Compound	Space group	Method	Remark	Incompressibility [GPa]
ZrNb₂Al	P4/mmm	PBEsol	-	133
Fe4Sn3	I4/mmm	PET-OMat-S (machine-learned potential)	doubtful: the cell is unstable against strain in DFT	50
Mg4Pd3In	P4/mmm	PET-OMAD-S (machine-learned potential)	doubtful: it relaxed to a cell whose proportions differ from the given one's by over 8%	82
PbSn₄Se₅	C2/m	PET-MAD-S 1.6 (machine-learned potential)	-	49
LaIrRh	Imma	PBEsol	-	174
Zn₂PbSnS₄	P2/m	PBEsol	-	76
ordered Al₀.₂Sc₀.₆Ga₀.₂N	R3m	PBEsol	-	222
SrCuAg	P6̄m2	PBEsol	-	48
Cu₂ZnSiS₂Se₂	C2	MACE-MPA-0 (machine-learned potential)	-	68
LiSr₂BiO	P4/mmm	PBEsol	-	49
ZrCuGe	P6₃/mmc	HISS	-	146
ordered Cd₀.₂Hg₀.₈S₀.₂Te₀.₈	Imm2	PET-MAD-S 1.6 (machine-learned potential)	-	41
Ni₂AuAl	P4/mmm	PBEsol	-	193
Sc₃BSn	Pm3̄m	PET-OMAD-S (machine-learned potential)	-	84
Sc₃OsRuAu	I4/mmm	HSE06	-	145
Li2H4O2BrI	Pmm2	SevenNet-0+D3(BJ) (machine-learned potential)	-	26
Sc3Co6ZnIn2	C2/m	PBEsol	-	148
MoSi2-type Au₂Al	I4/mmm	PBEsol	-	155
La₃Tl₂Ga	P3̄m1	HSE06	-	53
Ag₂HgCl₂Br₂	C2	GFN1-xTB (tight binding)	doubtful: it relaxed to a cell whose proportions differ from the given one's by over 8%	8
Ba₃LaO₄	I4/mmm	PBEsol	-	89
Ti6PtPd	Pm-3	PBEsol	-	161
Sr2GaBiO6	C2/m	MACE-MPA-0 (machine-learned potential)	-	125
AgAl3Sb2Te2	P-4m2	PET-MAD-S 1.6 (machine-learned potential)	-	47